## trigonal Zn3Hg2Cd4Mg3S12 in P31m
LDA results
remark: doubtful: it includes the strain energy of another functional's geometry
mixing enthalpy with respect to P3m1 MgCd2ZnS4 and P3m1 MgHg2ZnS4: -0.366 meV atom⁻¹